DFT results

- Ca2La2CuAgP4 [Cm]: MACE-MPA-0 (machine-learned potential) shear modulus (Hill average) 16.33 GPa, Young's modulus (Hill average) 44.10 GPa, Poisson's ratio (Hill average) 0.350, longitudinal speed of sound in a polycrystal 4.011 km/s, transverse speed of sound in a polycrystal 1.925 km/s, elastic Debye temperature 221.5 K
- NbMo₂ [Cmme]: PET-OMat-S (machine-learned potential) shear modulus (Hill average) 78.36 GPa, Young's modulus (Hill average) 210.0 GPa, Poisson's ratio (Hill average) 0.340, longitudinal speed of sound in a polycrystal 5.833 km/s, transverse speed of sound in a polycrystal 2.870 km/s, elastic Debye temperature 376.3 K
- CaAl₂Te₄ [I422]: rev-vdW-DF2 shear modulus (Hill average) 13.46 GPa, Young's modulus (Hill average) 35.17 GPa, elastic constant C11 35.27 GPa, elastic constant C12 30.14 GPa, elastic constant C13 16.07 GPa
- HfTaAl₂ [Cmmm]: PET-OMAD-S (machine-learned potential) shear modulus (Hill average) 64.71 GPa, Young's modulus (Hill average) 166.7 GPa, Poisson's ratio (Hill average) 0.288, longitudinal speed of sound in a polycrystal 4.670 km/s, transverse speed of sound in a polycrystal 2.550 km/s, elastic Debye temperature 327.7 K
- Sr2TlTaO6 [Fm-3m]: PBEsol (remark: doubtful: two programs disagree under PBEsol) shear modulus (Hill average) 28.89 GPa, Young's modulus (Hill average) 81.40 GPa, Poisson's ratio (Hill average) 0.409, longitudinal speed of sound in a polycrystal 4.944 km/s, transverse speed of sound in a polycrystal 1.944 km/s, elastic Debye temperature 270.5 K
- PbSi₄C₅ [I4̄m2]: PBEsol shear modulus (Hill average) 141.3 GPa, Young's modulus (Hill average) 340.6 GPa, elastic constant C11 426.5 GPa, elastic constant C12 32.48 GPa, elastic constant C13 124.5 GPa
- V₅Pt [C2/m]: HSE06 shear modulus (Hill average) 81.48 GPa, Young's modulus (Hill average) 219.3 GPa, Poisson's ratio (Hill average) 0.346, longitudinal speed of sound in a polycrystal 6.059 km/s, transverse speed of sound in a polycrystal 2.943 km/s, elastic Debye temperature 416.2 K
- vanadium tetraphosphide [C2/m]: PET-OMat-S (machine-learned potential) shear modulus (Hill average) 78.54 GPa, Young's modulus (Hill average) 187.9 GPa, Poisson's ratio (Hill average) 0.196, longitudinal speed of sound in a polycrystal 7.508 km/s, transverse speed of sound in a polycrystal 4.616 km/s, elastic Debye temperature 605.0 K
- strontia [P6₃/mmc], P63/mmc starting geometry: r2SCAN shear modulus (Hill average) 25.85 GPa, Young's modulus (Hill average) 69.60 GPa, energy relative to the rocksalt structure 86.77 meV/atom, Poisson's ratio (Hill average) 0.346; vs measured: SrO (cubic, Fm-3m): Young's modulus = 143 GPa (polycrystal, 293 K); SrO (phase not stated): Poisson's ratio = 0.208 (160 K, Hill average of single-crystal elastic constants); SrO (rocksalt, Fm-3m): shear modulus = 59 GPa
- Sr₃Ca₃Pt₃Ag₂Au [C2]: SevenNet-0 (machine-learned potential) shear modulus (Hill average) 17.01 GPa, Young's modulus (Hill average) 45.55 GPa, highest zone-centre vibration of the computed cell 163.6 cm⁻¹, energy of mixing from SrCaPtAu and SrCaPtAg in the Amm2 structure -1.437 meV/atom, Poisson's ratio (Hill average) 0.339, longitudinal speed of sound in a polycrystal 3.128 km/s
- HfVPt₂ [Imma]: PET-OMAD-S (machine-learned potential) shear modulus (Hill average) 65.37 GPa, Young's modulus (Hill average) 175.9 GPa, highest zone-centre vibration of the computed cell 248.4 cm⁻¹, Poisson's ratio (Hill average) 0.346, longitudinal speed of sound in a polycrystal 4.157 km/s, transverse speed of sound in a polycrystal 2.018 km/s
- VNbAs2P2 [Cm]: PET-OMAD-S (machine-learned potential) shear modulus (Hill average) 93.90 GPa, Young's modulus (Hill average) 229.0 GPa, Poisson's ratio (Hill average) 0.219, longitudinal speed of sound in a polycrystal 6.440 km/s, transverse speed of sound in a polycrystal 3.861 km/s, elastic Debye temperature 508.7 K
- CsRbV₂P₄ [F4̄3m]: PET-MAD-S 1.6 (machine-learned potential) shear modulus (Hill average) 1.62 GPa, Young's modulus (Hill average) 4.82 GPa, elastic constant C11 48.48 GPa, elastic constant C12 47.99 GPa, elastic constant C44 4.32 GPa, Poisson's ratio (Hill average) 0.483
- Ge3Pb5 [P-43m]: PET-OMAD-S (machine-learned potential) shear modulus (Hill average) 11.67 GPa, Young's modulus (Hill average) 31.69 GPa, elastic constant C11 47.82 GPa, elastic constant C12 31.61 GPa, elastic constant C44 14.91 GPa, Poisson's ratio (Hill average) 0.357
- Ir4Bi3SbP4 [P1]: PBEsol shear modulus (Hill average) 88.17 GPa, Young's modulus (Hill average) 221.2 GPa, highest zone-centre vibration of the computed cell 465.7 cm⁻¹, energy of mixing from IrSbP and IrBiP in the P21/c structure 6.352 meV/atom, Poisson's ratio (Hill average) 0.254, longitudinal speed of sound in a polycrystal 4.766 km/s
- Ba2AgAs [Fm-3m]: MACE-MPA-0 (machine-learned potential) shear modulus (Hill average) 12.88 GPa, Young's modulus (Hill average) 33.23 GPa, elastic constant C11 47.36 GPa, elastic constant C12 15.92 GPa, elastic constant C44 11.27 GPa, Poisson's ratio (Hill average) 0.290
- Al₂CTe [I4̄2d]: MACE-MPA-0 (machine-learned potential) shear modulus (Hill average) 42.06 GPa, Young's modulus (Hill average) 108.0 GPa, elastic constant C11 137.1 GPa, elastic constant C12 56.92 GPa, elastic constant C13 69.29 GPa, elastic constant C33 94.13 GPa
- LuZnAsO [R-3m]: MACE-MPA-0 (machine-learned potential) shear modulus (Hill average) 41.45 GPa, Young's modulus (Hill average) 109.4 GPa, elastic constant C11 151.6 GPa, elastic constant C12 75.86 GPa, elastic constant C13 76.22 GPa, elastic constant C33 154.0 GPa
- In₂AlGaN₃Sb [Cm]: PBEsol shear modulus (Hill average) 25.22 GPa, Young's modulus (Hill average) 63.80 GPa, Poisson's ratio (Hill average) 0.265, longitudinal speed of sound in a polycrystal 3.732 km/s, transverse speed of sound in a polycrystal 2.112 km/s, elastic Debye temperature 266.9 K
- Sn4TeSeS6 [R3m]: PBEsol+D3(BJ) shear modulus (Hill average) 25.23 GPa, Young's modulus (Hill average) 63.49 GPa, highest zone-centre vibration of the computed cell 313.4 cm⁻¹, energy of mixing from Sn2SeS3 and Sn2TeS3 in the R-3m structure 3.448 meV/atom, Poisson's ratio (Hill average) 0.258, longitudinal speed of sound in a polycrystal 3.874 km/s
- Ga₂AsPSe₆Te₂ [P1]: PET-MAD-S 1.6 (machine-learned potential) (remark: doubtful: it relaxed to a cell whose proportions differ from the given one's by over 8%) shear modulus (Hill average) 11.85 GPa, Young's modulus (Hill average) 29.62 GPa, highest zone-centre vibration of the computed cell 401.7 cm⁻¹, Poisson's ratio (Hill average) 0.249, longitudinal speed of sound in a polycrystal 2.758 km/s, transverse speed of sound in a polycrystal 1.594 km/s
- PbSnSSe [Pmm2]: PBEsol shear modulus (Hill average) 24.56 GPa, Young's modulus (Hill average) 62.83 GPa, Poisson's ratio (Hill average) 0.279, longitudinal speed of sound in a polycrystal 3.424 km/s, transverse speed of sound in a polycrystal 1.896 km/s, elastic Debye temperature 210.8 K
- Zr₂AgIn [Pmmm]: PET-OMAD-S (machine-learned potential) shear modulus (Hill average) 36.23 GPa, Young's modulus (Hill average) 96.89 GPa, Poisson's ratio (Hill average) 0.337, longitudinal speed of sound in a polycrystal 4.199 km/s, transverse speed of sound in a polycrystal 2.082 km/s, elastic Debye temperature 255.8 K
- rubidium aluminate [I4̄2d]: MACE-MPA-0 (machine-learned potential) shear modulus (Hill average) 30.08 GPa, Young's modulus (Hill average) 78.85 GPa, elastic constant C11 147.8 GPa, elastic constant C12 17.34 GPa, elastic constant C13 54.29 GPa, elastic constant C33 84.13 GPa